With MVS, we obtain for 4H-stannic selenide (space group P63mc) a hole effective mass (harmonic mean over directions) of 0.532 m_e.

With DFT-HSE06, we obtain for ClIO4PbSb2Sn (space group Amm2) (superlattice, 1/1 stacking) a hole effective mass (harmonic mean over directions) of 1.257 m_e.

With DFT-PBEsol, we obtain for Al2Ga2Se3STe2 (space group Cm) (1 + 1 superlattice) a hole effective mass (harmonic mean over directions) of 0.446 m_e.

Calculations on MgMnO8W2 (space group P2) (superlattice, 1/1 stacking) with HISS (remark: not the ground state) yield a hole effective mass (harmonic mean over directions) of 2.164 m_e and a largest local spin magnetic moment μ_spin of 4.404 μ_B.

Calculations on AgKPRb (space group Ama2) with PBEsol+D3(BJ) (remark: doubtful) yield a hole effective mass (harmonic mean over directions) of 2.061 m_e.

Calculations on C2CdHgN4 (space group P-3m1) (superlattice, 3/3 stacking) with r²SCAN+D3(BJ) yield a hole effective mass (harmonic mean over directions) of 1.596 m_e.

Calculations on F2MgP2Sr2Zn (space group P21/m) (superlattice, 2/2 stacking) with DFT-PBEsol (remark: doubtful) yield a hole effective mass (harmonic mean over directions) of 0.473 m_e.

With DFT (LDA), we obtain for C4Cu2KRb (space group P-4m2) (superlattice, 1/1 stacking) (remark: doubtful: it relaxed to a cell whose proportions differ from the given one's by over 8%) a hole effective mass (harmonic mean over directions) of 5.040 m_e, a modulus of rigidity (Hill average) of 15.49 GPa, a Young's modulus (Voigt–Reuss–Hill average) of 40.81 GPa, a highest Γ-point phonon frequency of the simulation cell of 1986 cm^-1, a median photon energy of the optical transitions of 3.836 eV and a Poisson's ratio (Voigt–Reuss–Hill average) of 0.317.

Calculations on HNbSSe (space group R3m) (superlattice, 1/1 stacking) with mBJ yield a hole effective mass (harmonic mean over directions) of 0.873 m_e.

Calculations on Ba2MoWO8 (space group P2/c) (2 + 2 superlattice) with rSCAN (remark: doubtful) yield a hole effective mass (harmonic mean over directions) of 3.161 m_e.

With DFT-PBEsol, we obtain for BaCaO6PbZr (space group C2/m) (superlattice, 2/2 stacking) (remark: doubtful: two programs disagree under PBEsol) a hole effective mass (harmonic mean over directions) of 2.096 m_e.

With DFT-r2SCAN, we obtain for AgCuSSeSr2Te4Y2 (space group Cm) (superlattice, 2/2 stacking) a hole effective mass (harmonic mean over directions) of 0.411 m_e.

With GLLB-SC, we obtain for CaHMgSb (space group P-6m2) a hole effective mass (harmonic mean over directions) of 0.605 m_e.

Calculations on Ba2FHI2 (space group P-4m2) (superlattice, 1/1 stacking) with DFT (LDA) (remark: doubtful) yield a hole effective mass (harmonic mean over directions) of 0.940 m_e.

With DFT-r2SCAN, we obtain for Mg2SSe3Zn2 (space group Cm) a hole effective mass (harmonic mean over directions) of 0.415 m_e.

Calculations on lanthanum lutetium oxide (LaLuO3) (space group P2/m) (superlattice, 1/1 stacking) with DFT-r2SCAN yield a hole effective mass (harmonic mean over directions) of 1.798 m_e.

With revTPSS, we obtain for potassium ytterbium selenide (KYbSe2) (space group P63/mmc) a hole effective mass (harmonic mean over directions) of 0.483 m_e.

With DFT-PBEsol, we obtain for AsGa2In2P2Sb (space group P-4) (superlattice, 2/2 stacking) (remark: doubtful: the gap is so narrow that the bands may be inverted) a hole effective mass (harmonic mean over directions) of 0.061 m_e.

Calculations on AgCuO4Y2 (space group P-3m1) (superlattice, 2/2 stacking) with DFT-PBEsol (remark: doubtful) yield a hole effective mass (harmonic mean over directions) of 7.013 m_e.

With DFT-r2SCAN, we obtain for BaHInSn (space group P3m1) a hole effective mass (harmonic mean over directions) of 0.076 m_e.

Calculations on BiInO8V2 (space group I-4) (superlattice, 1/1 stacking) with vdW-DF-cx yield a hole effective mass (harmonic mean over directions) of 1.846 m_e.

With vdW-DF2, we obtain for Ag2AlGaO4 (space group R-3m) (superlattice, 2/2 stacking) (remark: doubtful) a hole effective mass (harmonic mean over directions) of 0.836 m_e.

With DFT-r2SCAN, we obtain for GeNa4O6Si (space group Cm) (superlattice, 1/1 stacking) a hole effective mass (harmonic mean over directions) of 3.877 m_e.

With revTPSS, we obtain for RbScSe2 (space group R3m) a hole effective mass (harmonic mean over directions) of 0.477 m_e.